low-density amorphous InGaZnO<sub>4</sub> (5.53 g/cm³), O atom (bonded to 3 In and 1 Zn; 3.84 Å from the defect) at an O vacancy (charge 0; the missing O was bonded to 2 In and 1 Ga; nearest metals Ga at 1.2 Å, In at 1.8 Å, In at 2.6 Å, Ga at 3.3 Å and Zn at 3.6 Å); LAK on r²SCAN geometries (remark: such values missed their lab check; a learned potential made the glass); quadrupole coupling C_Q of ¹⁷O: 2.24 MHz